## Sc4Si3 (space group I-43d), As substituting for Si, 1 in 12
DFT-PBEsol results
density of states within about 0.4 eV of the Fermi level: 0.581 states/eV per atom

## CrPd2O6, neutral Cr-on-Pd antisite in a sheet, 27-atom cell
DFT-r2SCAN results
remark: doubtful
electron affinity: 7.5 eV

## ZrMgN$_{2}$ (space group Pnma), (100) facet, thickness t = 9.6 Å
HISS results
computed smallest direct gap: 3.285 eV

## Bi$_{2}$GaZr$_{3}$Hf$_{3}$ (space group P-62m)
MACE-MPA-0 (machine-learned potential) results
volume: 22 Å³ per atom

## PbSr$_{2}$C$_{3}$O$_{9}$ (space group C2)
DFT-r2SCAN results
mean distance from Pb to its 6 nearest neighbours: 2.698 Å
mean distance from Sr to its 6 nearest neighbours: 2.514 Å

## BaPt2P (space group I41/amd), Se substituting for P, 1 in 8
DFT-r2SCAN results
lattice constant a: 5.243 Å
lattice constant c: 15.37 Å
mean distance from the doped site to its 4 nearest neighbours: 2.509 Å
change in volume per atom: 0.891 %

## NiCo$_{8}$MoTa$_{2}$ (space group P3m1), neutral Co monovacancy ($\mathrm{V_{Co}}$) (next to 6 Co, 2 Mo, 1 Ni and 3 Ta), 36-atom supercell
HSE03 results
remark: doubtful: the cells may be in different spin or electronic states, so their differences needn't come from the stated change
density of states within about 0.4 eV of the Fermi level: 0.542 states/eV per atom
spin polarisation near the Fermi level: 0.68 %
net spin moment of the cell: 38.28 μB

## Cu$_{5}$Ag (space group Cmmm), (010) facet, thickness t = 10.9 Å
DFT (LDA) results
remark: doubtful: it includes the strain energy of another functional's geometry
surface energy: 2.0 J/m²